1. interstitial Co in amorphous As2Se3, mean over the most stable site of each cell: PBEsol on r²SCAN geometries (remark: not checked against measurements; a learned potential made the glass; the guest binds to a flaw of the glass in some cells; this method may prefer other sites) (+1/0) defect level above the top of the valence band 0.53 eV, acceptor ionization energy (0/-1) 0.69 eV
2. hydroxylated (0001) surface of wurtzite ZnO with 5.6 bridging OH groups per nm², Sn atom (in C5H14NOSn; bonded to O, C and N, and to 2 O of the surface) of the adsorbed product of the step O-Sn(iPr)(NMe2)2* + H2O → O-Sn(iPr)(NMe2)(OH)* + HNMe2 (earlier: Sn(iPr)(NMe2)3 binds at O-H and loses NMe2 as HNMe2), θ = 0.92 nm⁻²: HSE06 ΔSCF on r²SCAN+rVV10 geometries (remark: its lab check passed, but had no case like this; the slab has an unscreened polarization field; the slab's own field lowers the top's lines by roughly 0.2 eV against the substrate's; its calibration, in a metal, may not carry over; the product may have lower forms) Sn 3d5/2 core ionization energy (relative to the vacuum level of the surface with no adsorbate, calibrated using one experimental peak) 489.31 eV
3. O(ads) on Ir(111) predosed with Cl to 7.8 atoms per nm², periodic surface cell of 1.03 square nanometres: rev-vdW-DF2 (remark: the layer rearranges into a higher form than its reference, and a lower one may exist; the search may have missed a lower arrangement of the layer) shortest O-Ir distance (adsorbate O, surface Ir) 2.02 Å
4. Ti(N(CH3)2)4(g) + 2 SiH4(g) → TiSi2(s) + 2 HN(CH3)2↑ + 2 CH3NCH2↑ + 4 H2↑: r²SCAN+rVV10//rev-vdW-DF2 (remark: this method missed its lab check, putting depositions too far uphill) reaction energy (electronic) 2.49 eV, ΔrG at 200 °C, pi = 1 bar for every gas -0.81 eV, ΔrG at 300 °C, pi = 1 bar for every gas -1.44 eV, ΔrG at 400 °C, pi = 1 bar for every gas -2.08 eV
5. amorphous In-Ga mixed oxide with a molar In-to-Ga ratio of 1:5, O atom (bonded to 1 In and 2 Ga; 3.26 Å from the defect) at interstitial H (charge -1; as a hydroxyl; nearest metals Ga at 2.4 Å, In at 2.6 Å, Ga at 2.7 Å, Ga at 2.9 Å and Ga at 2.9 Å): r2SCAN (remark: such values missed their lab check; a learned potential made the glass; metals trap two of the electrons, and in HSE06 such forms are almost never as stable as charge +1) C_Q(¹⁷O) 6.31 MHz, EFG asymmetry parameter η 0.69
6. OH-terminated α-cristobalite SiO2(101) with 4.9 OH nm⁻² as single silanols, reaction O-Ti(OtBu)3* + H2O → O-Ti(OH)(OtBu)2* + tBuOH (co-reactant's ligand exchange; following O-H* + Ti(OtBu)4 → O-Ti(OtBu)3* + tBuOH; the grafted Ti is bonded to one O of the surface), computational cell spanning 1.63 nm^2: r²SCAN+rVV10 top of the slab's occupied states referenced to vacuum before the step -6.60 eV, lowest unoccupied eigenvalue of the slab prior to the step (E_vac = 0) -2.06 eV, change in outward electric dipole moment per cell on forming the activated complex from the unreacted surface 0.05 e Å
7. aqueous Si-Si bond oxidation by H2O2 with added NH3 in the SiH(OH)2-SiH3 cluster used to model silicon, 3 additional explicit water molecules, 1 M preassociated etchant, stepwise oxidation: DLPNO-CCSD(T)/CBS//B3LYP-D4 plus ωB97M-V/SMD solvation (remark: this method missed its lab check) ΔGRC relative to isolated reactants (T = 25 °C) 23.8 kJ mol⁻¹, first transition-state free energy referenced to the reactants at infinite separation (silicon–oxygen bond formation, 25 °C) 49.3 kJ mol⁻¹, ΔG of the adduct intermediate with respect to the separate reactants at 25 °C 33.7 kJ mol⁻¹, ΔG(TS2) vs. separated reactants (Si–O forming, Si–Si and O–O breaking, 2 H transfers, 25 °C) 42.8 kJ mol⁻¹, Gibbs free energy of the product complex relative to the separated reactants at 25 °C -539.5 kJ mol⁻¹
8. HfZrO4 (space group Pc, monoclinic), Va_{O}–La_{Zr} center, polar orthorhombic phase, Hf and Zr in alternate (001) planes, charge 0, spin 1/2, on the O site with 1 Hf and 2 Zr at a mean 2.11 Å, about C1 symmetry, nucleus: Zr with 6 O at 2.02 to 2.24 Å, 3.58 Å from the atom with the most spin: DD-PBE0 on HSE06 geometries ⁹¹Zr nuclear quadrupole coupling constant (NQCC) -31.6 MHz, Voronoi spin population of the atom 0.192 electrons
9. OsSi (space group Pm-3m, cubic), freestanding 0.94-nm-diameter nanowire oriented along the [111] direction, wire stoichiometry Os14Si14, 28 atoms in the 1D unit cell: RPBE on rescaled r²SCAN geometries (remark: this method missed its lab check on elements' work functions) Φ 4.78 eV
10. C (space group Fd-3m), Al on C's site next to a vacancy of C, charge -2, spin 1/2, about C2h symmetry, nucleus: C with 3 C at 1.51 to 1.53 Å and 1 Al at 2.00 Å, 2.72 Å from the atom with the most spin, mean of 2 alike: PBEsol on HSE06 geometries (remark: not a gapped ground state in this method) carbon-13 contact hyperfine coupling 12.3 MHz, axial component b of the carbon-13 hyperfine tensor (A∥ = a + 2b) -2.05 MHz, Voronoi spin population of the atom 0.036 electrons
11. wurtzite GaN, P_{N}–Ca_{Ga} center, charge 0, spin 1/2, about C3v symmetry, nucleus: Ca with 4 N at 2.18 to 2.58 Å and 1 P at 2.61 Å, part of the defect, 2.61 Å from the atom with the most spin: PBEsol on HSE06 geometries ⁴³Ca nuclear quadrupole coupling constant -6.60 MHz, Voronoi spin population of the atom 0.075 electrons
12. NO adsorbed on the (100) facet of NiAl with Al as the terminating layer: detailed balance with unit sticking on optB88-vdW//rev-vdW-DF2 (remark: the same calculation in rev-vdW-DF2 missed its lab check on binding energies) log10(k_des/s⁻¹) at 200 °C -26.5, log10(k_des/s⁻¹) at 300 °C -18.9, log10(k_des/s⁻¹) at 400 °C -13.6
13. diamond cubic Si (space group Fd-3m), As on Si's site next to interstitial Cl, net spin 1 μB at charge +1 and 0 μB at charge 0, in a metastable form at charge 0: DD-r²SCAN (remark: one charge is never the lowest (negative U)) ΔQ in the one-dimensional configuration coordinate diagram (+1/0) 7.41 amu^½ Å, max. atomic displacement, +1/0 1.06 Å
14. amorphous In-Zn oxide (In:Zn = 1:2), O atom (neighbours Zn at 1.99 Å (which has 4 O), Zn at 2.02 Å (3 O), In at 2.08 Å (4 O), Zn at 2.20 Å (4 O); 2.52 Å from the defect) at an O vacancy holding one H (charge +1; as H on metal; the missing O was bonded to 1 In and 3 Zn; nearest metals Zn at 1.7 Å, In at 1.9 Å, Zn at 2.2 Å, Zn at 2.7 Å and In at 3.3 Å): LAK on r²SCAN geometries (remark: such values missed their lab check; a learned potential made the glass) C_Q(¹⁷O) -1.94 MHz, EFG asymmetry parameter η 0.71
15. Re (space group P63/mmc, hexagonal), freestanding 1.34 nm thick membrane with (0001) surface orientation, made, 6-layer slab: r2SCAN separation of atomic planes 1 and 2 from the top after relaxation 2.080 Å, separation of atomic planes 2 and 3 from the top after relaxation 2.331 Å, separation of atomic planes 3 and 4 from the top after relaxation 2.142 Å
16. amorphous Ga-Zn mixed oxide with a molar Ga-to-Zn ratio of 2:1, O atom (bonded to 3 Ga; 2.99 Å from the defect) at an O vacancy (charge 0; the missing O was bonded to 2 Ga and 1 Zn; nearest metals Zn at 1.3 Å, Ga at 1.6 Å, Ga at 2.8 Å, Ga at 3.2 Å and Ga at 3.5 Å): LAK on r²SCAN geometries (remark: such values missed their lab check; a learned potential made the glass; includes a lasting rearrangement of the glass) C_Q(¹⁷O) 5.06 MHz
17. InAl3As4 (space group P-43m, cubic), Cd_{Al} center, chemically ordered alloy: r²SCAN with HSE06 band edges (remark: may be too deep; only probably shallow; this method missed its lab check) acceptor ionization energy (0/-1) 0.19 eV, (0/-1) defect level below the bottom of the conduction band 1.96 eV
18. clean (0001) surface of β-Si3N4, N atom (bonded to 2 C and Sn, and to Si of the surface; one of 2 alike) of intact adsorbed Sn(NMe2)4, θ = 0.67 nm⁻²: PBEsol ΔSCF on r²SCAN+rVV10 geometries (remark: its lab check passed, but had no case like this; the surface is metastable, as it has a lower form) N 1s core ionization energy (relative to the vacuum level of the surface with no adsorbate, calibrated using one experimental peak) 405.16 eV, EB(N 1s) − EB(substrate N 1s) 2.35 eV
19. amorphous In-Ga-Zn oxide (In:Ga:Zn = 2:1:2), O atom (bonded to 1 Ga and 3 Zn; 3.21 Å from the defect) at interstitial H (charge +1; as a hydroxyl; nearest metals Ga at 2.4 Å, Zn at 2.4 Å, Ga at 2.9 Å, Zn at 3.0 Å and In at 3.3 Å): HSE06 on r²SCAN geometries (remark: such values missed their lab check; a learned potential made the glass) C_Q(¹⁷O) 4.07 MHz
20. amorphous In-Ga mixed oxide with a molar In-to-Ga ratio of 1:2, Ga atom (bonded to 5 O at 1.86 to 2.07 Å), quenched sample no. 4, free of defects: LAK on r²SCAN geometries (remark: such values missed their lab check; a learned potential made the glass; the sign means little, as η is near 1) ⁷¹Ga NMR quadrupolar coupling parameter C_Q -26.7 MHz
21. BN (space group F-43m, cubic), H_{i}–S_{N} center, charge +1, spin 1/2, about Cs symmetry, nucleus: H with 1 N at 1.03 Å and 1 B at 1.34 Å, part of the defect, 1.34 Å from the atom with the most spin: DD-PBE0 on HSE06 geometries (remark: this charge is never the stable one) A_iso(¹H) -30.3 MHz, axial component b of the ¹H hyperfine tensor (with A∥ = a + 2b) 53.1 MHz, Voronoi spin population of the atom 0.135 electrons
22. corundum (Al2O3), Si_{Al}–C_{Al} center, charge +1, spin 1/2, about C3 symmetry, nucleus: O with 1 C at 1.39 Å and 3 Al at 1.97 to 2.17 Å, 1.39 Å from the atom with the most spin, mean of 3 alike: HSE06 a_iso(¹⁷O) -15.3 MHz, electron–nuclear dipolar coupling constant T for ¹⁷O (A∥ = A_iso + 2T) -13.6 MHz, electric quadrupole interaction constant eQV_zz/h of O-17 -9.03 MHz, EFG asymmetry parameter η 0.25, Voronoi spin population of the atom 0.067 electrons, s-projected spin magnetization within the atom's PAW sphere 0.002 electrons
23. amorphous In-Ga mixed oxide with a molar In-to-Ga ratio of 2:1, Ga atom (neighbours O at 1.84, 1.88, 1.88 and 1.91 Å; nearest metal In at 3.17 Å), quenched sample no. 6, free of defects: HSE06 ΔSCF on r²SCAN geometries (remark: not checked against measurements; a learned potential made the glass) EB(Ga 2p) − ⟨EB(Ga 2p, defect-free film)⟩ 0.02 eV
24. amorphous In-Ga-Zn-O (In:Ga:Zn = 5:1:3), O atom (bonded to 2 In and 2 Zn; 3.68 Å from the defect) (the lower in coupling of 2 such) at interstitial H (charge -1; as a hydroxyl; nearest metals Zn at 2.5 Å, Zn at 2.8 Å, In at 2.8 Å, In at 2.8 Å and Zn at 2.8 Å): r2SCAN (remark: such values missed their lab check; a learned potential made the glass; it may ionize in a larger cell; metals trap two of the electrons, and in HSE06 such forms are almost never as stable as charge +1; includes a lasting rearrangement of the glass; the sign means little, as η is near 1) C_Q(¹⁷O) -2.68 MHz, EFG asymmetry parameter η 0.97
25. Mg and W co-doped wurtzite AlN (25% and 8.33% of cation sites, respectively), no applied stress, one quasirandom Al32Mg12W4N48 supercell, single-domain homogeneous reversal by way of the h-BN-type structure: r²SCAN+rVV10 (remark: an electronic state is unsure) volume per cation site (TS) 21.26 Å^3, axial ratio c/a of the saddle-point configuration 1.301
26. amorphous Ga-Zn mixed oxide with a molar Ga-to-Zn ratio of 5:1, Ga atom (bonded to 5 O; to 4 O without the defect; 2.71 Å from the defect) at interstitial H (charge -1; as a hydroxyl; nearest metals Ga at 2.3 Å, Ga at 2.6 Å, Ga at 2.7 Å, Zn at 3.0 Å and Ga at 3.2 Å): r2SCAN (remark: not checked against measurements; a learned potential made the glass; metals trap two of the electrons; includes a lasting rearrangement of the glass; without the cell's charged background, about 0.2 eV higher per unit of positive charge; with the core hole its sign may differ) initial-state chemical shift of the Ga 1s binding energy from its mean in the defect-free film -0.10 eV, defect-induced initial-state shift in the Ga 1s binding energy of the same atom -0.16 eV
27. cubic GaAs, Ga_{i} center, lowest-energy configuration for each charge state: DD-r²SCAN diagonal component of the isotropic elastic dipole tensor, P11 = P22 = P33 (charge state +1, EF at VBM, positive for lattice expansion) 9.6 eV
28. amorphous In-Ga-Zn oxide (In:Ga:Zn = 10:1:1), O atom (bonded to 4 In at 2.17 to 2.23 Å), defect-free, quenched sample 7: LAK on r²SCAN geometries (remark: such values missed their lab check; a learned potential made the glass) C_Q(¹⁷O) 2.33 MHz
29. x = 1.5 composition of a-SiOₓ modeled by Si44O66, one N2 molecule, at one cell's bottleneck, in a ring of 6 Si and 6 O atoms, centred 2.18 Å from the nearest atom of the undisturbed glass, closest contact N to O 2.58 Å: r²SCAN+rVV10 (remark: the glass is a bond-switching model) hop length d over the migration barrier 6.3 Å, Δr_max of the glass atoms (initial to final state of the jump) 0.1 Å, activation energy for that single hop out of the shallower well (coarser computational settings) 1.04 eV, hopping barrier for that one jump from its deeper minimum, using coarser settings 1.19 eV
30. amorphous In-Ga-Zn-O (In:Ga:Zn = 3:1:1), Ga atom (bonded to 5 O; 3.46 Å from the defect) at interstitial H (charge -1; as H on metal; nearest metals In at 1.8 Å, In at 2.0 Å, Ga at 3.2 Å, Zn at 3.3 Å and Ga at 3.5 Å): HSE06 on r²SCAN geometries (remark: such values missed their lab check; a learned potential made the glass; usually not the lowest form at this charge; the sign means little, as η is near 1) ⁷¹Ga NMR quadrupolar coupling parameter C_Q -13.9 MHz
31. single Ga atom on freestanding monolayer 1H-MoS2 with a top-and-bottom S pair both substituted by O, adatom at its adsorption site, supercell with 81 sheet atoms: HSE06+rVV10 on r²SCAN+rVV10 geometries (remark: the spin state depends on the k-mesh) E_HOMO vs. vacuum level on the side with the atom -4.46 eV, LUMO level, with the atom-side vacuum level as zero -4.12 eV
32. Ta2AlC (space group P63/mmc, hexagonal), B bound to the Ta vacancy, 2 Al and 4 Ta around B, a single Al shifted from its regular site to one normally occupied by Ta, counting the energy to form the vacancy, B uptake from B2H6 giving off H2, removed Ta placed in a pure Ta reservoir: RPBE on rescaled r²SCAN geometries (remark: not checked against measurements; a site further from the vacancy may bind it more) heat of solution without zero-point correction 4.26 eV, solution energy E_sol with r²SCAN ZPE 3.89 eV